r²SCAN+U run on monoclinic MnNaGe₂O₆ [C2/c, No. 15] finished: mean Bader basin volume (Na) = 8.1 Å³, mean Bader basin volume (Mn) = 8.0 Å³, mean Bader basin volume (Ge) = 7.6 Å³, mean Bader basin volume (O) = 14.2 Å³
r²SCAN+rVV10 run on rhombohedral ZrAg₃Br₈ [R3̄m, No. 166] finished: mean Bader basin volume (Ag) = 19.3 Å³, mean Bader basin volume (Zr) = 12.8 Å³, mean Bader basin volume (Br) = 33.5 Å³